{"formula": "Ta3Nb2VN6", "sg": "No. 174", "case": "+0.5% uniaxial strain along [0001]", "xc": "DFT-PBE", "volume [Å³ per atom]": 11}
{"formula": "CsCl-type PdMn", "xc": "DFT-PBEsol", "remark": "not the ground state", "density of states within about 0.2 eV of the Fermi level [states/eV per atom]": 0.553, "mean Fermi velocity [10⁵ m/s]": 6.031, "spin polarisation near the Fermi level [%]": -40.92, "largest spin moment on one atom [μB]": 3.902, "experiment": "PdMn (P4/mmm): ordered moment 4.4 μB (for Mn, neutron diffraction)"}